Within PBEsol ΔSCF on r2SCAN geometries, Al on Ga's site next to interstitial F in InGaZnO4 [P2/m] (Ga and Zn ordered in rows, charge -1, atom: O with 1 Ga at 1.81 Å, 1 Al at 1.90 Å, 2 Zn at 2.18 Å and 1 F at 2.27 Å, 1.9 Å from the defect) (remark: such values missed their lab check) is found to have an oxygen 1s core-electron binding energy minus its value at the same site in the defect-free lattice of -1.00 eV and an O 1s binding energy minus its site-averaged value in the defect-free lattice of -0.73 eV.